Calculated properties

1. CoO8Cl2 in R-3: HSE (remark: doubtful: it includes the strain energy of another functional's geometry) E_form -0.1 eV per atom
2. BaTi4O6 in P4/mmm, neutral vacancy on the Ti sublattice (5-fold site), 33-site supercell, all Δμ = 0 relative to the elemental phases: HSE (remark: doubtful: it includes the strain energy of another functional's geometry) E_f 3.2 eV
3. CdZn2S2Te in P3m1: Stillinger-Weber (force field) G_Hill 37.97 GPa, aggregate Young's modulus Y (VRH) 98.83 GPa, second-order elastic constant C11 152.9 GPa, second-order elastic constant C12 65.45 GPa, second-order elastic constant C13 48.37 GPa, second-order elastic constant C33 124.2 GPa
4. LiH3NI in P2_1, neutral vacancy on the H sublattice (site 1 of 3), 24-site supercell, all Δμ = 0 relative to the elemental phases: PET-OMat-S+D3(BJ) (machine-learned potential) E_f 2.7 eV
5. BaCd2(110) surface in Imma, t_film = 8.8 Å: HSE12 calculated electronic band gap 0.0 eV
6. GeSi13 in Cm: r²SCAN calculated largest E_g near the Fermi energy 0.704 eV, calculated highest occupied to lowest unoccupied eigenvalue gap 0.704 eV
7. Cu2Al(001) surface in I4_1/amd, t_film = 11.1 Å: r²SCAN average distance from each atom to its closest neighbor 2.551 Å, vertical distance between the film's topmost and bottommost nuclei 9.207 Å, shortest nearest-neighbor distance 2.540 Å
8. Ge8S3Se5 in P1, neutral vacancy on the S sublattice (site 1 of 2), 32 atoms per supercell: GW (G₀W₀@r2SCAN) calculated largest E_g near the Fermi energy 0.910 eV, calculated highest occupied to lowest unoccupied eigenvalue gap 0.910 eV
9. Y3NiIn5, (10-10) slab, ≈13-Å-thick layer, indices in the ordered crystal's lattice basis: HSE calculated electronic band gap 0.0 eV
10. La2Pd4BiSb3 in P-4m2: r²SCAN a 4.680 Å, cell length c 10.71 Å
11. InAl3N2P2(11-20) surface in P3m1, t_film = 5.3 Å: GGA-PBEsol surface energy 0.6 J/m^2
12. AgZnPO4(100) surface in I-4, t_film = 5.1 Å: SCAN+rVV10 calculated electronic band gap 2.6 eV
13. Y3Ge4 in Cmcm: GGA-PBEsol D(E) averaged from about 0.4 eV below to about 0.4 eV above E_F 0.344 states/eV per atom
14. Si3CO8 in C2: HSE E_form -2.4 eV per atom
15. GeSi5 in P-6m2, neutral O interstitial, 48-atom cell: v2-sregTM calculated largest E_g near the Fermi energy 0.395 eV, calculated highest occupied to lowest unoccupied eigenvalue gap 0.395 eV
16. AlB2-type ScB2, Ba substituting for Sc, substituted fraction x = 1/8: r²SCAN substitutional energy 7.5 eV